crystal, symmetry, theory, E_form [eV/atom]
tetragonal Al2Pd2TaV, "P-4m2, tetragonal", MACE-MPA-0 (machine-learned potential), -0.1